the gas-phase reaction [BMeCl2]2 → 2 BMeCl2 was studied in ωB97M-V//PBE0-D3(BJ) (remark: not checked against measurements; the dimer is a loose pair), where its dissociation enthalpy at 298 K equals 12.4 kJ/mol, its Gibbs energy of reaction at 298 K and 1 bar equals -29 kJ/mol, its Gibbs energy of reaction at 500 K and 1 bar equals -62 kJ/mol and its Gibbs energy of reaction at 700 K and 1 bar equals -95 kJ/mol. Within ωB97M(2)//PBE0-D3(BJ), the gas-phase reaction [La(NHtBu)3]2 → 2 La(NHtBu)3 (remark: not checked against measurements) is found to have a dissociation enthalpy at 298 K of 220.7 kJ/mol. the gas-phase reaction [InMe2I]2 → 2 InMe2I was studied in ωB97M(2)//PBE0-D3(BJ), where its dissociation enthalpy at 298 K equals 115.0 kJ/mol. the gas-phase reaction [SnEt2]2 → 2 SnEt2 was studied in r2SCAN-D4//PBE0-D3(BJ), where its dissociation enthalpy at 298 K equals 130.4 kJ/mol. Within r2SCAN-D4//PBE0-D3(BJ), the gas-phase reaction [Ba(NEt2)2]2 → 2 Ba(NEt2)2 (remark: not checked against measurements) is found to have a dissociation enthalpy at 298 K of 182.5 kJ/mol. Within ωB97M(2)//PBE0-D3(BJ), the gas-phase reaction [CuI]2 → 2 CuI (remark: not checked against measurements) is found to have a dissociation enthalpy at 298 K of 247.5 kJ/mol. the gas-phase reaction [In(OtBu)]2 → 2 In(OtBu) was studied in CCSD(T)//PBE0-D3(BJ) (remark: not checked against measurements), where its dissociation enthalpy at 298 K equals 151.7 kJ/mol. the gas-phase reaction [BCl2(NMe2)]2 → 2 BCl2(NMe2) was studied in CCSD(T)//PBE0-D3(BJ) (remark: not checked against measurements), where its dissociation enthalpy at 298 K equals 73.0 kJ/mol.